MACE-MPA-0 (machine-learned potential) predicts that a (11-20) slab of AuCuSn2 (P-3m1, #164) (6.5 Å film) has a γ_surf of 0.61 J/m².
DFT (PBEsol) gives a (001) slab of rock salt MgSe (10.9 Å film) a γ_surf of 0.40 J/m².